Simulation summary

r2SCAN with HSE06 band edges run on InAlP₂ [P4̄m2], Pb-for-In substitution (remark: spin-orbit coupling matters here, and is left out; this method missed its lab check) finished: (+/0) defect level above the top of the valence band = 1.43 eV, (+/0) defect level below the bottom of the conduction band = 0.83 eV, (0/-) defect level above the top of the valence band = 1.85 eV, (0/-) defect level below the bottom of the conduction band = 0.42 eV
DD-r2SCAN run on 4H-silicon carbide [P6₃mc], Mg-for-Si substitution paired with a F interstitial, charge-state-specific ground-state geometry (remark: not checked against measurements) finished: (0/-) defect level above the top of the valence band = 1.34 eV, pressure coefficient of ε(0/-1) − E_V = 5 meV/GPa, ∂(E_CBM − ε(0/-1))/∂P = -2 meV/GPa
hybrid DFT (HSE06) run on tetragonal BTO [P4mm], vanadium-for-Ba substitution (remark: the perfect host is probably unstable at 0 K; less sure for a partly filled d or f shell; the host's gap is unsure; this method missed its lab check) finished: (3+/+) defect level above the top of the valence band = 1.78 eV, (3+/+) defect level below the bottom of the conduction band = 1.56 eV, (+/0) defect level above the top of the valence band = 3.19 eV, (+/0) defect level below the bottom of the conduction band = 0.15 eV
DFT (r2SCAN) run on interstitial Ni in amorphous TiSi₂O₆, most stable site in each amorphous cell, cell-averaged (remark: not checked against measurements; a learned potential made the glass; charge or spin leaves the guest in some cells; an electronic state is unsure; inside a band) finished: (3+/2+) defect level above the top of the valence band = -0.56 eV
DD-RSH-CAM run on cubic lanthana [Ia3̄], Ta interstitial (remark: a lower state may be missing; spin-orbit coupling matters here, and is left out; less sure for a partly filled d or f shell; r2SCAN misplaces the host's 4f levels; a charge may not be stable; the host's gap may be too wide; this method missed its lab check) finished: (4+/3+) defect level above the top of the valence band = 4.41 eV, (4+/3+) defect level below the bottom of the conduction band = 1.81 eV, (3+/2+) defect level above the top of the valence band = 4.45 eV, (3+/2+) defect level below the bottom of the conduction band = 1.77 eV, (2+/+) defect level above the top of the valence band = 5.27 eV, (2+/+) defect level below the bottom of the conduction band = 0.95 eV
HSE06 on r2SCAN geometries run on interstitial Ru in amorphous MgAl₂O₄, most stable site in each amorphous cell, cell-averaged (remark: not checked against measurements; a learned potential made the glass) finished: (4+/3+) defect level above the top of the valence band = 0.86 eV, (3+/2+) defect level above the top of the valence band = 1.94 eV, (2+/+) defect level above the top of the valence band = 2.88 eV, (+/0) defect level above the top of the valence band = 3.22 eV, (0/-) defect level above the top of the valence band = 4.62 eV
HISS run on monoclinic zirconium dioxide [P2₁/c], Ni-for-Zr substitution, net magnetization 2 μB (q = -2), 1 μB (q = -3) (remark: this method missed its lab check) finished: (2-/3-) defect level above the top of the valence band = 5.82 eV, (2-/3-) defect level below the bottom of the conduction band = 0.32 eV
DFT (r2SCAN) run on alpha-quartz silica, Ga-for-Si substitution paired with a Cu interstitial, charge-state-specific ground-state geometry (remark: not checked against measurements) finished: (+/0) defect level above the top of the valence band = 1.95 eV, pressure coefficient of ε(+1/0) − E_V = 35 meV/GPa, ∂(E_CBM − ε(+1/0))/∂P = 58 meV/GPa
hybrid DFT (HSE06) run on α-aluminum oxide [R3̄c], Cu interstitial, overall spin moment 1 μB when the defect charge is 0, 0 μB when it is -1, metastable arrangement when it is 0 (remark: one charge is never the lowest (negative U)) finished: (0/-) defect level above the top of the valence band = 6.59 eV, (0/-) defect level below the bottom of the conduction band = 1.52 eV
HISS run on alpha-quartz germania, Mg-for-Ge substitution, overall spin moment 0 μB when the defect charge is 0, 1 μB when it is -1, metastable arrangement when it is -1 (remark: it has rearranged away from the named sites; this method missed its lab check) finished: (0/-) defect level above the top of the valence band = 6.28 eV, (0/-) defect level below the bottom of the conduction band = 0.64 eV
r2SCAN with HSE06 band edges run on Zn₄SeS₃ [P4̄3m], Si interstitial, alloy with an ordered atomic arrangement (remark: a lower state may be missing; a charge may not be stable; the host's gap may be too narrow) finished: (2+/+) defect level above the top of the valence band = 1.38 eV, (2+/+) defect level below the bottom of the conduction band = 1.65 eV, (+/0) defect level above the top of the valence band = 1.50 eV, (+/0) defect level below the bottom of the conduction band = 1.53 eV, (0/-) defect level above the top of the valence band = 2.72 eV, (0/-) defect level below the bottom of the conduction band = 0.32 eV
hybrid DFT (HSE06) run on LiNbO3-type lithium tantalate, Bi-for-Li substitution (remark: spin-orbit coupling matters here, and is left out; the host's gap is unsure) finished: (4+/2+) defect level above the top of the valence band = 1.77 eV, (4+/2+) defect level below the bottom of the conduction band = 3.66 eV
DD-r2SCAN run on cubic diamond (carbon), substitutional Pt, charge-state-specific ground-state geometry (remark: the spin is unsure) finished: (+/0) defect level above the top of the valence band = 2.63 eV, pressure coefficient of ε(+1/0) − E_V = 4 meV/GPa, ∂(E_CBM − ε(+1/0))/∂P = 2 meV/GPa
r2SCAN with HSE06 band edges run on InAl₃P₄ [P4̄3m], Na-for-In substitution, alloy with an ordered atomic arrangement (remark: the host's gap may be too narrow) finished: (+/0) defect level above the top of the valence band = 0.36 eV, (+/0) defect level below the bottom of the conduction band = 2.04 eV, (0/-) defect level above the top of the valence band = 0.82 eV, (0/-) defect level below the bottom of the conduction band = 1.58 eV, (-/2-) defect level above the top of the valence band = 1.15 eV, (-/2-) defect level below the bottom of the conduction band = 1.26 eV
rev-vdW-DF2 run on adsorbed Ti atom on free-standing monolayer 2H-WS₂ under 2% biaxial compressive strain (remark: such values missed their lab check) finished: (2+/+) defect level above the top of the valence band = -0.25 eV, (2+/+) defect level below the bottom of the conduction band = 2.12 eV, (+2/+1) charge transition level relative to the vacuum level = -6.09 eV
DD-r2SCAN run on sinoite (disilicon dinitride oxide), P-for-Si substitution paired with a P-for-Si substitution, charge-state-specific ground-state geometry (remark: not checked against measurements) finished: (0/2-) defect level above the top of the valence band = 6.47 eV, pressure coefficient of ε(0/-2) − E_V = 43 meV/GPa, ∂(E_CBM − ε(0/-2))/∂P = 20 meV/GPa
r2SCAN with HSE06 band edges run on cubic STO, Co-for-Ti substitution (remark: less sure for a partly filled d or f shell; a charge may not be stable; the host's gap is unsure; this method missed its lab check) finished: (3+/2+) defect level above the top of the valence band = 0.41 eV, (3+/2+) defect level below the bottom of the conduction band = 2.92 eV, (2+/+) defect level above the top of the valence band = 0.65 eV, (2+/+) defect level below the bottom of the conduction band = 2.68 eV
HISS run on ZnO (zinc oxide), Ga-for-Zn substitution paired with a Zn vacancy defect, net magnetization 1 μB (q = 0), 0 μB (q = -1) (remark: this method missed its lab check) finished: (0/-) defect level above the top of the valence band = 1.33 eV, (0/-) defect level below the bottom of the conduction band = 2.13 eV
G0W0 from r2SCAN + r2SCAN relaxation energies run on zircon-type ZrSiO₄, Pd interstitial (remark: a lower state may be missing; less sure for a partly filled d or f shell; a charge may not be stable; the carriers may be the host's own; the host's gap may be too narrow; not converged with the cell's size; not checked against measurements) finished: (2-/3-) defect level above the top of the valence band = 7.03 eV
hybrid DFT (HSE06) run on InAl₃As₄ [P4̄3m], F-for-As substitution, alloy with an ordered atomic arrangement finished: (2+/0) defect level above the top of the valence band = 0.65 eV, (2+/0) defect level below the bottom of the conduction band = 1.51 eV
hybrid DFT (HSE06) run on orthorhombic antimony triselenide [Pnma], Cd-for-Sb substitution, Wyckoff position 4c, coordinated by 6 Se at an average distance of 2.95 Å (remark: not checked against measurements) finished: (+/-) defect level above the top of the valence band = 0.36 eV, (+/-) defect level below the bottom of the conduction band = 1.08 eV
hybrid DFT (HSE06) run on α-Si3N4 [P31c], interstitial Mn (remark: a lower state may be missing; less sure for a partly filled d or f shell; a charge may not be stable; the carriers may be the host's own; the host's gap may be too narrow; this method missed its lab check) finished: (3-/4-) defect level above the top of the valence band = 6.10 eV, (3-/4-) defect level below the bottom of the conduction band = 0.03 eV
r2SCAN with HSE06 band edges run on rhombohedral LAO [R3̄c], C interstitial (remark: r2SCAN misplaces the host's 4f levels; a lower state may be missing; a charge may not be stable; the host's gap may be too narrow) finished: (3+/2+) defect level above the top of the valence band = 2.45 eV, (3+/2+) defect level below the bottom of the conduction band = 2.86 eV, (2+/+) defect level above the top of the valence band = 2.95 eV, (2+/+) defect level below the bottom of the conduction band = 2.37 eV, (+/0) defect level above the top of the valence band = 2.96 eV, (+/0) defect level below the bottom of the conduction band = 2.36 eV
hybrid DFT (HSE06) run on InAl₇N₈ [Cm], K-for-In substitution, alloy with an ordered atomic arrangement (remark: the host's gap may be too narrow) finished: (2+/+) defect level above the top of the valence band = 0.57 eV, (2+/+) defect level below the bottom of the conduction band = 3.97 eV, (+/0) defect level above the top of the valence band = 1.17 eV, (+/0) defect level below the bottom of the conduction band = 3.37 eV, (0/-) defect level above the top of the valence band = 1.76 eV, (0/-) defect level below the bottom of the conduction band = 2.78 eV